Calculated properties

Task: estimate the PET-MAD-S 1.6 (machine-learned potential) result for Sr₂IrPtGa₄ intermetallic (No. 38) (-1.5% biaxial strain in the (001) plane).
Answer: energy relative to the unstrained cell 4.538 meV/atom and mean in-plane stress, positive in tension -2.241 GPa

Q: What does PBEsol give for weberite-type La₃NbO₇ (No. 62) (+1.2% biaxial strain in the (100) plane)?
A: The energy relative to the unstrained cell is 2.614 meV/atom and the mean in-plane stress, positive in tension is 2.344 GPa.

Q: What does PBEsol give for ScAgHfS₄ (scandium silver hafnium sulfide) (No. 74) (-2% uniaxial strain along [010])?
A: The energy relative to the unstrained cell is 1.755 meV/atom and the uniaxial stress, positive in tension is -1.308 GPa.

Task: estimate the rigid-ion Morse (force field) result for Ba₃Sn₂O₇ (barium tin oxide) (No. 65) (-2.4% biaxial strain in the (100) plane) (remark: doubtful: it relaxed to a cell whose proportions differ from the given one's by over 8%).
Answer: energy relative to the unstrained cell 10.64 meV/atom and mean in-plane stress, positive in tension -5.069 GPa

Task: estimate the MS0 result for zinc-blende CdTe (F-43m) (+3% shear strain between [001] and [110]).
Answer: energy relative to the unstrained cell 2.031 meV/atom and shear stress 0.632 GPa

Q: What does MACE-MPA-0 (machine-learned potential) give for Ba₃Ni₂O₆ (barium nickel oxide) (No. 139) (-2.4% biaxial strain in the (100) plane, other dimensions held)?
A: The energy relative to the unstrained cell is 11.99 meV/atom and the mean in-plane stress, positive in tension is -5.287 GPa.

Task: estimate the r2SCAN+rVV10 result for Hf₃SnSe₇Te (No. 156) (+2.4% biaxial strain in the (0001) plane, other dimensions held).
Answer: energy relative to the unstrained cell 12.02 meV/atom and mean in-plane stress, positive in tension 2.958 GPa

Task: estimate the r2SCAN+D3(BJ) result for Pt₃SSe₅ (No. 157) (+1% uniaxial strain along [11-20]).
Answer: energy relative to the unstrained cell 0.869 meV/atom and uniaxial stress, positive in tension 1.345 GPa